{"formula": "monoclinic HfO2", "case": "Sn–N complex (Sn_Hf–N_O), in its lowest form at each charge", "xc": "hybrid DFT (HSE06)", "remark": "the supercell may bias an open shell's anisotropy; its two charges lie on unlike sites or axes; a charge isn't stable at this strain; not checked against measurements", "transition level above the valence band top at +2% biaxial strain in the (001) plane (+2/+1) [eV]": 1.744}
{"formula": "GaN", "case": "F–Zn complex (F_i–Zn_Ga), in its lowest form at each charge", "xc": "hybrid DFT (HSE06)", "remark": "the pair may not be bound; a charge isn't stable at this strain; not checked against measurements", "transition level above the valence band top at +2% biaxial strain in the (001) plane (-1/-2) [eV]": 1.269}